First-principles data

Fe<sub>4</sub>CoGe<sub>2</sub> [#166] was studied in GGA-PBEsol, where its net magnetic moment equals 1.2 μB per atom.
Within r²SCAN, CrPt<sub>12</sub>Zn<sub>3</sub> [#123] (biaxial ε<sub>∥</sub> = -1.5%, (001) plane) is found to have a net magnetic moment of 0.2 μB per atom.